{"compound": "SnZnI5Br", "system": "atomically thin sheet", "method": "DFT-PBEsol", "remark": "doubtful", "IP [eV]": 6.10}
{"compound": "WMoSe4", "space_group": "P-6m2", "system": "Fe substituting for Mo, 1 in 4", "method": "rev-vdW-DF2", "unit-cell parameter a [Å]": 3.305, "c lattice constant [Å]": 12.99, "average distance from the impurity site to the 6 nearest atoms [Å]": 2.467, "ΔV_atom/V_atom [%]": -0.359}